Computed values

[r2SCAN (VASP, on a learned potential's structure, cutoff ev: 450, mesh ang: 32)] 2-fold supercell of the Σ5(210) GB in Cu containing O at interstitial position 2: segregation energy per defect = -1.08 eV, boundary energy = 0.4 J/m²